First-principles data

When the product complex of the gas-phase ligand exchange PtH2(MeCp)(CH3) + AlH3 → PtH3(MeCp) + AlH2(CH3) (spin multiplicity 1) is calculated with PBE0-D3(BJ)//ωB97X-D3(BJ) (remark: not checked against measurements), the enthalpy at 298 K relative to the separated reactants is -129.2 kJ/mol.
When the product complex of the gas-phase protolysis Sc(N(CH3)2)3 + HCOOH → Sc(N(CH3)2)2(HCOO) + HN(CH3)2 (singlet) is calculated with PBE0-D3(BJ)//ωB97X-D3(BJ) (remark: not checked against measurements), the enthalpy at 298 K relative to the separated reactants is -261.5 kJ/mol.
When the reactant complex of the gas-phase protolysis Nb(CH3)3Cl2 + N2H4 → Nb(NH2NH)(CH3)2Cl2 + CH4 (singlet) is calculated with r2SCAN-D4//ωB97X-D3(BJ) (remark: not checked against measurements), the enthalpy at 298 K relative to the separated reactants is -54.5 kJ/mol.
We ran PW6B95-D3(BJ)//ωB97X-D3(BJ) on the reactant complex of the gas-phase reaction Mo(cyclo[CH2CHCHCHCHCHCH])(CO)2 + Si(NH2)(OSiH3)3 → MoH(NHSi(OSiH3)3)(cyclo[CH2CHCHCHCHCHCH])(CO)2 (singlet; second reactant: a molecular model of an amino group on oxide; surface modeled: silicon oxynitride) (remark: not checked against measurements) and found that its enthalpy at 298 K relative to the separated reactants is -123.5 kJ/mol.
We ran ωB97M-V//ωB97X-D3(BJ) on the reactant complex of the gas-phase protolysis MoCl4 + PH3 → Mo(PH2)Cl3 + HCl (triplet) (remark: not checked against measurements) and found that its enthalpy at 298 K relative to the separated reactants is -62.9 kJ/mol.
When the reactant complex of the gas-phase protolysis Mo((CH3)3CN)2Cl2 + HCOOH → Mo((CH3)3CN)2(HCOO)Cl + HCl (spin multiplicity 1) is calculated with r2SCAN-D4//ωB97X-D3(BJ) (remark: not checked against measurements), the enthalpy at 298 K relative to the separated reactants is -41.4 kJ/mol.
We ran r2SCAN-D4//ωB97X-D3(BJ) on the reactant complex (RC) for the insertion reaction BCl3 + GeH2 → BCl2GeH2Cl in the gas phase (spin multiplicity 1) (remark: not checked against measurements) and found that its enthalpy at 298 K relative to the separated reactants is -84.5 kJ/mol.
When the reactant complex of the gas-phase protolysis Pt(CH3)CpCl2 + HCl → PtCpCl3 + CH4 (singlet) is calculated with r2SCAN-D4//ωB97X-D3(BJ) (remark: not checked against measurements), the enthalpy at 298 K relative to the separated reactants is -34.5 kJ/mol.
We ran PW6B95-D3(BJ)//ωB97X-D3(BJ) on the product complex of the gas-phase ligand exchange Nb(CH3)3F2 + Al(CH3)3 → Nb(CH3)4F + Al(CH3)2F (singlet) (remark: not checked against measurements) and found that its enthalpy at 298 K relative to the separated reactants is -82.7 kJ/mol.
When the product complex of the gas-phase protolysis Ta(N(CH3)2)5 + HCOOH → Ta(N(CH3)2)4(HCOO) + HN(CH3)2 (singlet) is calculated with PBE0-D3(BJ)//ωB97X-D3(BJ) (remark: not checked against measurements), the enthalpy at 298 K relative to the separated reactants is -132.4 kJ/mol.
We ran r2SCAN-D4//ωB97X-D3(BJ) on the reactant-side complex (gas-phase ligand exchange, Nb(CH3)3Cl2 + BH3 → NbH(CH3)2Cl2 + BH2CH3) (spin multiplicity 1) (remark: not checked against measurements) and found that its enthalpy at 298 K relative to the separated reactants is -87.9 kJ/mol.
We ran ωB97M-V//ωB97X-D3(BJ) on the reactant complex of the gas-phase protolysis Ir(acac)(cod) + CH3CH(CH3)OH → Ir(CH3CH(CH3)O)(cod) + Hacac (singlet; Hacac: acetylacetone (enol), acac: acetylacetonate, cod: 1,5-cyclooctadiene) (remark: not checked against measurements) and found that its enthalpy at 298 K relative to the separated reactants is -34.1 kJ/mol.
When the product complex of the vapor-phase ligand redistribution W(CH3)6 + AlCl3 → W(CH3)5Cl + Al(CH3)Cl2 (spin multiplicity 1) is calculated with PW6B95-D3(BJ)//ωB97X-D3(BJ) (remark: not checked against measurements), the enthalpy at 298 K relative to the separated reactants is -120.9 kJ/mol.
When the reactant complex (RC) for the insertion reaction CuCl + SiHCl → Cu(SiHCl2) in the gas phase (spin multiplicity 1) is calculated with r2SCAN-D4//ωB97X-D3(BJ) (remark: not checked against measurements), the enthalpy at 298 K relative to the separated reactants is -224.0 kJ/mol.
When the complex between the products TaBrF4 and HF of the gas-phase TaF5 + HBr protolysis (spin multiplicity 1) is calculated with r2SCAN-D4//ωB97X-D3(BJ) (remark: not checked against measurements), the enthalpy at 298 K relative to the separated reactants is -0.6 kJ/mol.
We ran r2SCAN-D4//ωB97X-D3(BJ) on the product complex of the gas-phase ligand exchange GaF3 + In(CH3)3 → Ga(CH3)F2 + In(CH3)2F (singlet) (remark: not checked against measurements) and found that its enthalpy at 298 K relative to the separated reactants is -268.3 kJ/mol.